r2SCAN gives SrIn₂P₂ [P6₃/mmc] a total magnetic moment per atom of 0.00 μ_B/atom.

r2SCAN gives BaW₂P₂ [P6̄m2] a total magnetic moment per atom of 0.00 μ_B/atom.

r2SCAN predicts that BaNbSbO6 [Pc] has a total magnetic moment per atom of 0.00 μ_B/atom.

r2SCAN+rVV10 gives CsCuCd₃Te₄ [Cm] a total magnetic moment per atom of 0.00 μ_B/atom.